DFT results

compound & symmetry & theory & result \\
\hline
YAlSi$_2$ & P-3m1 & r2SCAN & unit-cell parameter a 4.110 Å; c lattice constant 10.74 Å \\
ordered AlAs$_{0.25}$Sb$_{0.75}$ & P3m1 & HSE06 & unit-cell parameter a 4.266 Å; c lattice constant 14.05 Å; theoretical density 4.109 g cm⁻³; ⟨d$_{NN}$⟩ 2.589 Å; closest atom–atom distance 2.480 Å \\